DFT results

compound	case	theory	remark	surface-ward force on the departing fragment at 98.22 fs [eV/Å]	surface-ward force on the departing fragment at 122.08 fs [eV/Å]	surface-ward force on the departing fragment at 154.51 fs [eV/Å]	surface-ward force on the departing fragment at 201.05 fs [eV/Å]	surface-ward force on the departing fragment at 253.46 fs [eV/Å]	surface-ward force on the departing fragment at 296.09 fs [eV/Å]
amorphous HfO2 with 6.7 OH per nm², then modified (OH replaced by Br: 3.3 per nm²)	recoil ejection of Hf from the surface, kick along the outward normal to the Hf atom, which has 5 Hf-O and 2 Hf-Br bonds to the surface and lies 3.55 Å below the highest atom, 1.19 nm² cell at 0 K, one trajectory after a recoil of 22.43 eV, the departing fragment being the kicked atoms with any ligands that hung on them, less any that have broken away	r2SCAN molecular dynamics	may be off, as the trajectory didn't conserve energy well; a learned potential made the glass	8.48	3.85	-5.16	-1.71	-2.58	-2.42